Computed values

Compound  Space group  Case  Method  Result
CoIr2Mo  Amm2  substitutional Pt impurity at the Ir site (site 2 of 3), 1/16 substitution  r2SCAN meta-GGA  electronic DOS in a window of about ±0.4 eV centered on the Fermi energy 0.592 states/eV per atom; spin polarization ratio near the Fermi energy 12.64 %; net magnetic moment of the simulation cell (spin only) 10.86 μB; max. atomic spin moment m_s 1.617 μB
monazite-type PbSeO4  -  (001) surface, film thickness 10.5 Å  HSE06 hybrid DFT  avg. NN distance r_NN 1.781 Å; geometric slab thickness excluding atomic radii 10.09 Å; shortest interatomic distance 1.619 Å